First-principles data

r2SCAN-D4//ωB97X-D3(BJ) gives the reaction GaH<sub>2</sub>(OH)(g) + e⁻ → GaH(OH)⁺(g) + H(g) + 2e⁻ (remark: not checked against measurements) a thermochemical reaction threshold ΔE(0 K) of 10.64 eV.
ωB97M-V//ωB97X-D3(BJ) predicts that the gas-phase ion-pair formation e⁻ + GaS → Ga⁺ + S⁻ + e⁻ (remark: not checked against measurements) has a thermochemical reaction threshold ΔE(0 K) of 7.29 eV.
PBE0-D3(BJ)//ωB97X-D3(BJ) gives the dipolar dissociation (DD) channel e⁻ + Ta(GeH<sub>3</sub>)Cl<sub>4</sub> → [GeH<sub>3</sub>]⁻ + [TaCl<sub>4</sub>]⁺ + e⁻ (gas phase) (remark: not checked against measurements) a thermochemical reaction threshold ΔE(0 K) of 7.37 eV.
B2GP-PLYP-D3(BJ)//ωB97X-D3(BJ) gives the ionizing collision of an electron with a free SiCl<sub>2</sub>(OH) molecule producing SiCl(OH) + Cl⁺ + 2e (remark: not checked against measurements) a thermochemical reaction threshold ΔE(0 K) of 15.59 eV.
ωB97M-V//ωB97X-D3(BJ) gives the dissociative attachment of a free electron to TiH<sub>2</sub>Cl (gas phase, products TiH<sub>2</sub>⁻ and Cl) (remark: not checked against measurements; a ground state's spin is unsure) a thermochemical reaction threshold ΔE(0 K) of 4.11 eV.
PBE0-D3(BJ)//ωB97X-D3(BJ) gives electron-impact ion-pair formation from gas-phase AlCl(NH2) giving Al(NH2)⁺ and Cl⁻ (remark: not checked against measurements) a thermochemical reaction threshold ΔE(0 K) of 8.24 eV.
PBE0-D3(BJ)//ωB97X-D3(BJ) predicts that the gas-phase reaction e + IrCl(NH<sub>2</sub>) → NH<sub>2</sub>⁺ + IrCl + 2e (remark: not checked against measurements; a ground state's spin is unsure) has a thermochemical reaction threshold ΔE(0 K) of 14.56 eV.
ωB97M-V//ωB97X-D3(BJ) gives dissociative ionization of gaseous GeCl by electron impact to give Ge + Cl⁺ + 2 e⁻ (remark: not checked against measurements; an atom's spin-orbit lowering may be too small) a thermochemical reaction threshold ΔE(0 K) of 17.06 eV.
PBE0-D3(BJ)//ωB97X-D3(BJ) gives the gas-phase dissociative electron attachment e⁻ + ZrCl3(dmp) → ZrCl2(dmp)⁻ + Cl (dmp: 3-dimethylaminopropyl) (remark: not checked against measurements) a thermochemical reaction threshold ΔE(0 K) of 4.56 eV.
CCSD(T)//ωB97X-D3(BJ) gives the dipolar dissociation (DD) channel e⁻ + B(CF<sub>3</sub>)Cl<sub>2</sub> → [CF<sub>3</sub>]⁻ + [BCl<sub>2</sub>]⁺ + e⁻ (gas phase) (remark: not checked against measurements) a thermochemical reaction threshold ΔE(0 K) of 9.89 eV.
r2SCAN-D4//ωB97X-D3(BJ) gives the gas-phase dissociative electron attachment e⁻ + MoMeCl → MoCl⁻ + CH3 (remark: not checked against measurements; a ground state's spin is unsure) a thermochemical reaction threshold ΔE(0 K) of 1.05 eV.
ωB97M-V//ωB97X-D3(BJ) predicts that the gas-phase dissociative ionization e⁻ + Mo(O)Et → MoEt⁺ (rearranged) + O + 2 e⁻ (remark: not checked against measurements) has a thermochemical reaction threshold ΔE(0 K) of 12.54 eV.
CCSD(T)//ωB97X-D3(BJ) predicts that the gas-phase dissociative ionization e⁻ + CHClI → CHI⁺ + Cl + 2 e⁻ (remark: not checked against measurements) has a thermochemical reaction threshold ΔE(0 K) of 12.14 eV.
B2GP-PLYP-D3(BJ)//ωB97X-D3(BJ) gives the gas-phase dissociative ionization e⁻ + Ir(EtCp)(CO)2 → Ir(CO)2⁺ + EtCp + 2 e⁻ (remark: not checked against measurements; a ground state's spin is unsure) a thermochemical reaction threshold ΔE(0 K) of 12.97 eV.
ωB97M-V//ωB97X-D3(BJ) predicts that TaCl<sub>4</sub>⁻ formation through loss of neutral SiCl<sub>3</sub> in DEA to gaseous Ta(SiCl<sub>3</sub>)Cl<sub>4</sub> (remark: not checked against measurements; a ground state's spin is unsure) has a thermochemical reaction threshold ΔE(0 K) of 0.00 eV.
r2SCAN-D4//ωB97X-D3(BJ) predicts that SnF(NH<sub>2</sub>)⁻ formation through loss of neutral NH<sub>2</sub> in DEA to gaseous SnF(NH<sub>2</sub>)<sub>2</sub> (remark: not checked against measurements) has a thermochemical reaction threshold ΔE(0 K) of 0.57 eV.